* single H atom trapped in an O vacancy in low-density amorphous InGaZnO4 (5.24 g cm⁻³): HISS (remark: a learned potential made the glass; not checked against measurements) σ of the lowest single-hop energy barrier over sites, metal-bound H → hydroxyl, charge +1 0.32 eV, σ of the lowest single-hop Em over sites (H transfer from metal to metal, charge +1) 0.80 eV
* interstitial hydrogen in amorphous indium gallium oxide (In:Ga = 1:1): HSE06 (remark: a learned potential made the glass; not checked against measurements; in r2SCAN it would probably ionise first at some sites) σ of the lowest single-hop Em over sites (H transfer from metal to metal, charge -1) 0.28 eV
* an O vacancy holding two H in amorphous Ga-Zn oxide (Ga:Zn = 2:1): DD-PBE0 (remark: a learned potential made the glass; not checked against measurements) σ of the lowest single-hop Em over sites (H transfer from metal to metal, charge 0) 0.33 eV, standard deviation σ over sites of the smallest single-jump barrier from two H on metal atoms to molecular H2 in the 0 charge state 0.30 eV, RMS deviation from the site average of the lowest one-jump barrier in charge state 0, from two M–H to one M–H and one OH (M = metal) 0.41 eV
* oxygen vacancy in amorphous indium–gallium–zinc oxide (In:Ga:Zn atomic ratio 2:3:1): r2SCAN (remark: a learned potential made the glass; not checked against measurements) σ(Em,min) over sites, single vacancy hop, q = +2 0.45 eV
* interstitial H in amorphous In-Ga-Zn-O with an In:Ga:Zn atomic ratio of 1:3:6: DD-PBE0 (remark: a learned potential made the glass; not checked against measurements; only 16 of 32 sites gave a value; a larger cell would probably lower r2SCAN's barrier at some sites) σ of the lowest single-hop energy barrier over sites, metal-bound H → hydroxyl, charge -1 0.33 eV
* interstitial H in amorphous In-Ga-Zn-O with an In:Ga:Zn atomic ratio of 4:1:1: HSE06 (relaxed in HSE06) (remark: a learned potential made the glass; not checked against measurements; only 5 of 28 sites gave a value; in r2SCAN it would probably ionise first at most sites; a larger cell would probably lower r2SCAN's barrier at most sites) σ of the lowest single-hop energy barrier over sites, metal-bound H → hydroxyl, charge -1 0.51 eV
* doubly H-occupied O vacancy in amorphous indium gallium zinc oxide (In:Ga:Zn = 1:1:4): HSE06 (relaxed in HSE06) (remark: a learned potential made the glass; not checked against measurements) RMS deviation from the site average of the lowest one-jump barrier in charge state 0, from two M–H to one M–H and one OH (M = metal) 0.18 eV, σ of the lowest single-hop Em over sites (H transfer from metal to metal, charge 0) 0.48 eV
* an O vacancy in amorphous In-Ga-Zn oxide (In:Ga:Zn = 5:1:6): HSE06 (remark: a learned potential made the glass; not checked against measurements) σ(Em,min) over sites, single vacancy hop, q = +2 0.23 eV
* O vacancy occupied by two H in amorphous In-Zn oxide with In:Zn = 1:1: DD-PBE0 (remark: a learned potential made the glass; not checked against measurements) σ of the lowest single-hop Em over sites (H transfer from metal to metal, charge 0) 0.17 eV
* doubly H-occupied O vacancy in amorphous indium gallium zinc oxide (In:Ga:Zn = 2:1:3): r2SCAN (remark: a learned potential made the glass; not checked against measurements) σ of the lowest single-hop Em over sites (H transfer from metal to metal, charge 0) 0.61 eV
* an O vacancy holding one H in amorphous Ga2O3: HISS (remark: a learned potential made the glass; not checked against measurements) σ of the lowest single-hop energy barrier over sites, metal-bound H → hydroxyl, charge +1 0.39 eV, σ of the lowest single-hop Em over sites (H transfer from metal to metal, charge +1) 0.64 eV
* interstitial H in amorphous In-Ga-Zn-O with an In:Ga:Zn atomic ratio of 3:1:2: HISS (remark: a learned potential made the glass; not checked against measurements; only 8 of 28 sites gave a value; in r2SCAN it would probably ionise first at some sites; a larger cell would probably lower r2SCAN's barrier at most sites) σ of the lowest single-hop energy barrier over sites, metal-bound H → hydroxyl, charge -1 0.49 eV